First-principles data

Task: estimate the r²SCAN result for cobalt substituting for aluminum in rhombohedral AlLaO₃ (net spin 0 μB at charge 0 and 1 μB at charge -1, in a metastable form at charge -1) (remark: a lower electronic state was found; from an extrapolated curve; such barriers missed their lab check, and real ones can be far lower).
Answer: E_b,n (classical, CC diagram, q = 0 before capture) 0.03 eV

Q: What does r²SCAN give for F on O's site next to a vacancy of Ga in beta-Ga2O3 (C2/m) (on the Ga site with 4 O neighbours at a mean 1.84 Å and the O site with 3 Ga neighbours at a mean 1.91 Å, net spin 1 μB at charge -1 and 0 μB at charge -2, in a metastable form at charge -2) (remark: such barriers missed their lab check, and real ones can be far lower)?
A: The E_b,n (classical, CC diagram, q = -1 before capture) is 0.05 eV and the Marcus barrier for electron capture in charge state -1 is 0.10 eV.

Q: What does HSE give for calcium substituting for indium in bixbyite In₂O₃ (Ia3̄) (on the In site with 6 O neighbours at a mean 2.18 Å, net spin 1 μB at charge 0 and 0 μB at charge -1) (remark: the same atoms are lower as another defect; such barriers missed their lab check, and real ones can be far lower)?
A: The E_b,n (classical, CC diagram, q = 0 before capture) is 0.10 eV.

Q: What does HISS give for cobalt substituting for yttrium in C-type Y₂O₃ (on the Y site with 6 O neighbours at a mean 2.28 Å, net spin 4 μB at charge 0 and 3 μB at charge -1) (remark: the carrier changes its orbital on the way; a real capture probably passes through an excited state; the host also self-traps holes; from an extrapolated curve; such barriers missed their lab check, and real ones can be far lower)?
A: The ΔE_b for hole capture, q = -1 (classical, from potential energy curves along the configuration coordinate) is 0.21 eV.